crystal, space group, case, functional, remark, surface energy [J/m²]
tetragonal ordered Hf0.2Ti0.8C (110), I4/mmm, thickness t = 8.7 Å, r2SCAN, -, 1.73
tetragonal BaYIn2 (110), P4/mmm, thickness t = 13.8 Å, LDA, doubtful: it includes the strain energy of another functional's geometry, 0.79
tetragonal TaB2 (100), I41/amd, thickness t = 9.5 Å, N12, doubtful: it includes the strain energy of another functional's geometry, 3.06
cubic MgScZnIn (110), F-43m, thickness t = 12.0 Å, LDA, doubtful: it includes the strain energy of another functional's geometry, 1.21
tetragonal Rb4OBr2 (100), I4/mmm, thickness t = 13.5 Å, r2SCAN, -, 0.17
CdZrF6, Fm-3m, "(001) surface, 4.2 Å film", WC, doubtful: it includes the strain energy of another functional's geometry, 0.35
tetragonal AuAg2In (100), I-4m2, thickness t = 8.3 Å, r2SCAN+rVV10+SOC, doubtful: it includes the strain energy of another functional's geometry, 1.15
tetragonal ordered Ta0.625Nb0.375 (110), P4/mmm, thickness t = 4.6 Å, HSE06, doubtful: it includes the strain energy of another functional's geometry, 2.45